We ran PET-OMAD-S (machine-learned potential) on TeSe (P6_3mc) and found that its formation energy from the elements is 0.40 eV per atom.
When Sr3Bi2S6 (R-3m) is calculated with rev-vdW-DF2, the formation energy from the elements is -1.47 eV per atom.
We ran r²SCAN+SOC on SrInSn4 (Immm) (remark: doubtful: it includes the strain energy of another functional's geometry) and found that its formation energy from the elements is -0.27 eV per atom.
We ran vdW-DF on Ir2Pt2Cu3 (C2/m) (remark: doubtful: it includes the strain energy of another functional's geometry) and found that its formation energy from the elements is 0.07 eV per atom.